Computed values

When Pb substituting for Ga in a sheet of AlGaCl6 (1 in 4) is calculated with DFT (r2SCAN), the E_vac − E_CBM is 6.64 eV.
When the beta-thorium chloride (110) surface (9.0-Å-thick slab) is calculated with DFT-PBEsol, the E_vac − E_CBM is 4.42 eV.
When the monoclinic hafnium(IV) oxide (010) surface (10.3-Å-thick slab) is calculated with DFT (r2SCAN), the E_vac − E_CBM is 1.51 eV. When HfO2 (phase not stated) is measured, the electron affinity is 2.5 eV.
When the Sc2AlN3 (10-10) surface (P-3m1) (8.1-Å-thick slab) is calculated with PW91, the E_vac − E_CBM is 3.17 eV.